Q: What does GGA-PBE give for CaMgHf₂P₄ (calcium magnesium hafnium phosphide) [P4/mmm, No. 123] (+6.75% [110]/[001] shear strain)?
A: The density of states within about 0.2 eV of the Fermi energy is 0.234 states/eV per atom, the energy relative to the unstrained structure is 12.21 meV per atom and the tangential stress is 3.042 GPa.

Task: estimate the rSCAN result for SiSn [P3m1, No. 156].
Answer: density of states within about 0.2 eV of the Fermi energy 0.148 states/eV per atom

Task: estimate the LDA result for MoGaAs (molybdenum gallium arsenide) [I4mm, No. 107].
Answer: density of states within about 0.2 eV of the Fermi energy 0.231 states/eV per atom and average Fermi velocity 3.627 10⁵ m/s

Task: estimate the GGA-PBEsol result for manganese aluminum [Pm-3m, No. 221].
Answer: density of states within about 0.2 eV of the Fermi energy 0.998 states/eV per atom, average Fermi velocity 2.685 10⁵ m/s, spin polarization ratio near the Fermi energy -81.89 % and largest single-site spin moment (m_max) 1.806 Bohr magnetons
When MnAl (τ, P4/mmm) is measured, the ordered moment is 1.94 μB (for Mn).

Q: What does GGA-PBE give for the W-Mo-Co compound WMoCo₆ [P-6m2, No. 187]?
A: The density of states within about 0.2 eV of the Fermi energy is 0.713 states/eV per atom, the spin polarization ratio near the Fermi energy is -15.46 % and the largest single-site spin moment (m_max) is 0.384 Bohr magnetons.

Task: estimate the GGA-PBE result for the Li-Ir-In compound LiIrIn₂ [Fm-3m, No. 225].
Answer: density of states within about 0.2 eV of the Fermi energy 0.376 states/eV per atom, average Fermi velocity 8.746 10⁵ m/s, isotropic shear modulus μ (Hill approximation) 39.28 GPa, isotropic Young's modulus in the Voigt–Reuss–Hill (VRH) scheme 104.8 GPa, elastic tensor component C11 127.5 GPa and elastic tensor component C12 94.11 GPa

Q: What does LDA give for the Al-Cu-Sn compound Al₂CuSn [P4mm, No. 99]?
A: The density of states within about 0.2 eV of the Fermi energy is 0.329 states/eV per atom.

Q: What does LDA give for Li₂Mg₃As₂Se [P4/mmm, No. 123]?
A: The density of states within about 0.2 eV of the Fermi energy is 0.199 states/eV per atom.

Task: estimate the GGA-PBE result for NbMoN₂ (niobium molybdenum nitride) [P-6m2, No. 187] (-2% (0001) biaxial strain).
Answer: density of states within about 0.2 eV of the Fermi energy 0.497 states/eV per atom, average Fermi velocity 3.672 10⁵ m/s, energy relative to the unstrained structure 17.52 meV per atom and ⟨σ_∥⟩ (tension positive) -13.73 GPa

Q: What does r²SCAN+D3(BJ) give for PtPdTe₂S₂ [Pm, No. 6] (-0.8% (001) biaxial strain)?
A: The density of states within about 0.2 eV of the Fermi energy is 0.141 states/eV per atom, the energy relative to the unstrained structure is 0.139 meV per atom and the ⟨σ_∥⟩ (tension positive) is 0.350 GPa.

Q: What does RPBE give for Ir2B3 [C2/m] (+0.75% uniaxial strain along [001])?
A: The density of states within about 0.2 eV of the Fermi energy is 0.312 states/eV per atom.

Task: estimate the r²SCAN result for Sn2C3Si3 [P3m1].
Answer: density of states within about 0.2 eV of the Fermi energy 0.286 states/eV per atom

Task: estimate the GGA-PBE result for beta-RuTa.
Answer: density of states within about 0.2 eV of the Fermi energy 1.558 states/eV per atom and average Fermi velocity 3.338 10⁵ m/s

Q: What does PW91 give for the Ni-Ag-Cu-Sn compound Ni₄AgCuSn₂ [Pm, No. 6]?
A: The density of states within about 0.2 eV of the Fermi energy is 0.588 states/eV per atom.

Task: estimate the GGA-PBEsol result for the Ba-Ca-Pd-Bi compound BaCaPd₄Bi₄ [I4/mmm, No. 139].
Answer: density of states within about 0.2 eV of the Fermi energy 0.550 states/eV per atom

Q: What does GGA-PBE give for Fe₂GeSi [P2₁, No. 4] (4.5 GPa)?
A: The density of states within about 0.2 eV of the Fermi energy is 0.868 states/eV per atom, the spin polarization ratio near the Fermi energy is -55.21 % and the largest single-site spin moment (m_max) is 1.065 Bohr magnetons.

Q: What does revPBE give for OsAgS₃ (osmium silver sulfide) [R3c, No. 161] (+2% biaxial strain in (0001), no Poisson relaxation)?
A: The density of states within about 0.2 eV of the Fermi energy is 0.745 states/eV per atom.

Q: What does GGA-PBE give for Ti₃NiSi₄ (titanium nickel silicide) [Pm, No. 6]?
A: The density of states within about 0.2 eV of the Fermi energy is 0.486 states/eV per atom.

Q: What does r²SCAN give for TiCrBi [P-62m] (remark: doubtful)?
A: The density of states within about 0.2 eV of the Fermi energy is 0.452 states/eV per atom, the spin polarization ratio near the Fermi energy is 23.91 % and the largest single-site spin moment (m_max) is 3.722 Bohr magnetons.

Q: What does GGA-PBE give for Sr₂RuFeO₆ (strontium ruthenium iron oxide) [P4/mmm, No. 123]?
A: The density of states within about 0.2 eV of the Fermi energy is 0.409 states/eV per atom and the largest single-site spin moment (m_max) is 3.184 Bohr magnetons.

Task: estimate the LDA result for the Cu-In-Bi compound CuIn₂Bi₂ [I4mm, No. 107].
Answer: density of states within about 0.2 eV of the Fermi energy 0.508 states/eV per atom

Q: What does PBEsol+D3(BJ) give for the Ag-In compound AgIn [P4/mmm, No. 123] (+3% (110) biaxial strain)?
A: The density of states within about 0.2 eV of the Fermi energy is 0.348 states/eV per atom and the average Fermi velocity is 11.92 10⁵ m/s.

Q: What does revPBE give for Nb₃RuN₄ (niobium ruthenium nitride) [P3m1, No. 156]?
A: The density of states within about 0.2 eV of the Fermi energy is 0.428 states/eV per atom.

Q: What does GGA-PBEsol give for SbCoS₃ [P4mm, No. 99] (2.5 GPa)?
A: The density of states within about 0.2 eV of the Fermi energy is 0.725 states/eV per atom.

Q: What does r²SCAN give for BiSbO₂S₂ [Cmmm, No. 65] (remark: doubtful)?
A: The density of states within about 0.2 eV of the Fermi energy is 0.142 states/eV per atom.

Q: What does WC give for ScGe2GaTe5 [P3m1]?
A: The density of states within about 0.2 eV of the Fermi energy is 0.372 states/eV per atom.

Task: estimate the GGA-PBEsol result for a 2D form of Cr₂PbGeI₂ (remark: doubtful).
Answer: density of states within about 0.2 eV of the Fermi energy 0.414 states/eV per atom and spin polarization ratio near the Fermi energy 66.94 %

Task: estimate the LDA result for 2H-gold.
Answer: density of states within about 0.2 eV of the Fermi energy 0.285 states/eV per atom, average Fermi velocity 13.38 10⁵ m/s, isotropic shear modulus μ (Hill approximation) 48.11 GPa, isotropic Young's modulus in the Voigt–Reuss–Hill (VRH) scheme 134.2 GPa, E − E_fcc 0.75 meV per atom and isotropic Poisson ratio (VRH) 0.394
Experiment gives Au (Fm-3m) a shear modulus of 28 GPa (hard) and a Young's modulus of 78 GPa (293 K). Experiment gives Au (phase not stated) a Poisson's ratio of 0.42 (rolled, annealed).

Q: What does AM05 give for cesium peroxide [Fm-3m, No. 225] (1 GPa)?
A: The density of states within about 0.2 eV of the Fermi energy is 2.038 states/eV per atom, the average Fermi velocity is 2.537 10⁵ m/s and the enthalpy difference with respect to the Immm structure is 519.0 meV per atom.

Task: estimate the r²SCAN+rVV10 result for the Ti-Cd-Pb compound Ti₂CdPb [Pmmm, No. 47].
Answer: density of states within about 0.2 eV of the Fermi energy 0.705 states/eV per atom and average Fermi velocity 3.452 10⁵ m/s

Q: What does GGA-PBEsol give for the Fe-Co-Pd compound Fe₄CoPd₅ [P4/mmm, No. 123]?
A: The density of states within about 0.2 eV of the Fermi energy is 0.766 states/eV per atom, the spin polarization ratio near the Fermi energy is -62.22 % and the largest single-site spin moment (m_max) is 2.907 Bohr magnetons.

Q: What does GGA-PBEsol give for MoTiN (molybdenum titanium nitride) [Pmn2₁, No. 31]?
A: The density of states within about 0.2 eV of the Fermi energy is 0.528 states/eV per atom.